Computed values

## 3C-carborundum, substitutional Li on the Si site, 1 out of 27
DFT-r2SCAN results
lattice constant a: 4.369 Å
mean distance from the doped site to its 4 nearest neighbours: 2.088 Å
change in volume per atom: 0.875 %

## Mo2S3Te in C2/m, two-dimensional (2D) nanosheet, 1 monolayer
r2SCAN+D3(BJ)-ATM results
energy of formation: -0.79 eV per atom

## Al6Sc2Zr in P6/mmm, neutral Zr vacancy defect, calculated in a cell of 54 atoms
DFT-r2SCAN results
mean outward shift of the defect site's first shell of neighbours: -0.087 Å
largest shift of a host atom: 0.137 Å

## HfS6VZr in R3, neutral Zr vacancy defect, 36-site supercell, all Δμ = 0 relative to the elemental phases
PET-OMat-S (machine-learned potential) results
remark: doubtful: it includes the strain energy of another functional's geometry
defect formation energy: 6.08 eV

## 1T-PtSe2 in P-3m1, Zr substituting for Pt, 1 in 9
DFT-HSE06 results
remark: doubtful: it includes the strain energy of another functional's geometry
substitution energy: -2.45 eV

## AuSiY in Cmc21
DFT-r2SCAN results
elastic Debye temperature: 293.5 K

## (1 1 0) Cd2Se3Zn surface in Cmc21, d_slab = 12.3 Å
DFT-r2SCAN results
ionization potential: 6.02 eV

## InGa2AlP4 in Amm2, neutral P-on-Ga antisite (site 1 of 2), 32-atom cell, from the pure elements
DFT-r2SCAN results
defect formation energy: 2.92 eV

## Mo3NbS7Se in Pm, neutral Se-on-Mo antisite defect (next to 6 S), calculated in a cell of 24 atoms
r2SCAN+D3(BJ) results
density of states within about 0.4 eV of the Fermi level: 0.191 states/eV per atom

## Fe4InTa in F-43m, neutral Fe-on-Ta antisite defect, calculated in a cell of 24 atoms
DFT-PBEsol results
density of states within about 0.4 eV of the Fermi level: 0.824 states/eV per atom
spin polarisation near the Fermi level: -1.49 %
net spin moment of the cell: 29.98 μB
largest spin moment on one atom: 2.849 μB

## (1 0 0) trirutile nickel tantalate surface, d_slab = 7.1 Å
DFT-HSE06 results
net moment: 0.22 μB per atom

## SiGe in P-6m2, neutral Ge vacancy (site 1 of 3), 36-atom cell, Ge-rich
optB88-vdW results
remark: doubtful: it includes the strain energy of another functional's geometry
defect formation energy: 2.80 eV

## AgAu2PdSn16 in P2
DFT-PBEsol results
density of states within about 0.4 eV of the Fermi level: 0.406 states/eV per atom
energy of mixing from PdAuSn8 and AgAuSn8 in the P2/c structure: -0.392 meV/atom

## Sb2Se2Te in R3m, substitutional Na on the Sb site (next to 6 Se), 1 out of 14
HISS results
calculated widest gap near the Fermi level: 0.754 eV
calculated gap between filled and empty levels: 0.000 eV

## Mg2O8STe in P-4m2
DFT-PBEsol results
median energy of the optical transitions: 9.946 eV
energy of mixing from MgSO4 and MgTeO4 in the F-43m structure: 14.09 meV/atom

## MnSn4Te5 in I4
PET-OMat-S (machine-learned potential) results
remark: not the ground state
shear modulus (Hill average): 16.97 GPa
Young's modulus (Hill average): 43.46 GPa
elastic constant C11: 86.87 GPa
elastic constant C12: 22.76 GPa
elastic constant C13: 9.50 GPa
elastic constant C33: 52.88 GPa

## (10-10) AlTi2 surface in P-62m, d_slab = 8.7 Å
SG4 results
density of states within about 0.2 eV of the Fermi level: 0.939 states/eV per atom

## (1 0 0) AgCa5 surface in C2/m, d_slab = 12.1 Å
vdW-DF3-opt2 results
surface energy: 0.57 J/m²

## (1 1 0) Mo3W2 surface in I4/mmm, d_slab = 4.4 Å
DFT-HSE06 results
work function: 4.56 eV

## BaMgS2 in Pmmn
DFT-PBEsol results
energy of formation: -1.81 eV per atom

## In4IrSr in Pmma
DFT-PBEsol results
volume: 23.6 Å³ per atom

## Ga5P4Sb in I-4
r2SCAN+D3(BJ) results
remark: doubtful
mean electron mass: 0.30 electron masses

## NiCo2S4 (nickel cobalt sulphide) in I41/amd
DFT-r2SCAN results
lattice constant a: 6.572 Å
lattice constant c: 9.298 Å

## AuCrF6 in R-3
DFT-PBEsol results
remark: doubtful: the cell isn't fully relaxed
largest spin moment on one atom: 1.543 μB